Simulation summary

| formula | space group | functional | result |
|---|---|---|---|
| Na3Np2PuSe6 | C2/m | r²SCAN+rVV10 | Se 4p orbital occupancy per atom 4.7; Se 4p-band center vs. VBM (occupied states) -2.84 eV |
| Ce3Pm4YN8 (cerium promethium yttrium nitride) | R-3m | r2SCAN meta-GGA | Ce 5d orbital occupancy per atom 1.7; centre of gravity of the occupied Ce 5d states with respect to the Fermi energy -2.98 eV; Ce 4f orbital occupancy per atom 1.0; centre of gravity of the occupied Ce 4f states with respect to the Fermi energy -1.16 eV; Pm 5d orbital occupancy per atom 1.5; centre of gravity of the occupied Pm 5d states with respect to the Fermi energy -2.79 eV |
| Hg(NO3)(OH) | P21/c | r²SCAN+rVV10 | O 2p orbital occupancy per atom 4.7; O 2p-band center vs. VBM (occupied states) -3.34 eV |
| K3Y(BO3)2 | Pnnm | r2SCAN meta-GGA | O 2p orbital occupancy per atom 5.0; O 2p-band center vs. VBM (occupied states) -2.54 eV |
| MgRh6Sb4 (magnesium rhodium antimonide) | P-6m2 | r2SCAN meta-GGA | Rh 4d orbital occupancy per atom 8.5; centre of gravity of the occupied Rh 4d states with respect to the Fermi energy -2.65 eV; Sb 5s orbital occupancy per atom 1.5; centre of gravity of the occupied Sb 5s states with respect to the Fermi energy -10.58 eV; Sb 5p orbital occupancy per atom 3.3; centre of gravity of the occupied Sb 5p states with respect to the Fermi energy -4.53 eV |
| Ca6V2N6H | R-3 | r2SCAN meta-GGA | V 3d orbital occupancy per atom 3.4; V 3d-band center vs. VBM (occupied states) -3.50 eV; N 2p orbital occupancy per atom 4.6; N 2p-band center vs. VBM (occupied states) -3.61 eV; H 1s orbital occupancy per atom 1.6; H 1s-band center vs. VBM (occupied states) -4.39 eV |
| Mn4Au2CN | P-3m1 | r2SCAN meta-GGA | N 2p orbital occupancy per atom 4.5; centre of gravity of the occupied N 2p states with respect to the Fermi energy -5.36 eV |
| SrMgAg4Sn2 intermetallic | R-3m | r2SCAN meta-GGA | Ag 4d orbital occupancy per atom 9.9; centre of gravity of the occupied Ag 4d states with respect to the Fermi energy -5.38 eV; Sn 5s orbital occupancy per atom 1.7; centre of gravity of the occupied Sn 5s states with respect to the Fermi energy -7.58 eV; Sn 5p orbital occupancy per atom 3.6; centre of gravity of the occupied Sn 5p states with respect to the Fermi energy -2.70 eV |
| BaAs2S4 | P21/c | r²SCAN+rVV10 | Ba 5p orbital occupancy per atom 6.0; Ba 5p-band center vs. VBM (occupied states) -12.35 eV; As 4s orbital occupancy per atom 1.8; As 4s-band center vs. VBM (occupied states) -10.26 eV; As 4p orbital occupancy per atom 2.7; S 3p orbital occupancy per atom 4.7 |
| SrPdCuSi2 (strontium palladium copper silicide) | I-4m2 | r2SCAN meta-GGA | Pd 4d orbital occupancy per atom 9.3; centre of gravity of the occupied Pd 4d states with respect to the Fermi energy -3.72 eV; Cu 3d orbital occupancy per atom 9.7; centre of gravity of the occupied Cu 3d states with respect to the Fermi energy -3.32 eV; Si 3p orbital occupancy per atom 3.3; centre of gravity of the occupied Si 3p states with respect to the Fermi energy -2.96 eV |
| Ca3Zn8Sn3 intermetallic | Immm | r2SCAN meta-GGA | Zn 3d orbital occupancy per atom 10; centre of gravity of the occupied Zn 3d states with respect to the Fermi energy -7.54 eV; Sn 5s orbital occupancy per atom 1.7; centre of gravity of the occupied Sn 5s states with respect to the Fermi energy -7.28 eV; Sn 5p orbital occupancy per atom 3.5; centre of gravity of the occupied Sn 5p states with respect to the Fermi energy -2.86 eV |
| Ta5Nb5Mo2 intermetallic | C2/m | r2SCAN meta-GGA | Ta 5d orbital occupancy per atom 3.9; centre of gravity of the occupied Ta 5d states with respect to the Fermi energy -1.77 eV; Nb 4d orbital occupancy per atom 4.3; centre of gravity of the occupied Nb 4d states with respect to the Fermi energy -1.77 eV; Mo 4d orbital occupancy per atom 5.3; centre of gravity of the occupied Mo 4d states with respect to the Fermi energy -1.93 eV |